| Compound | Symmetry | Functional | Remark | Energy of mixing from Au and Co in the Fm-3m structure [meV/atom] |
|---|---|---|---|---|
| Co3Au | Pm-3m, #221 | PBEsol | doubtful: it includes the strain energy of another functional's geometry | 289.9 |
| CoAu | P4/mmm, #123 | EAM (force field) | - | -42.88 |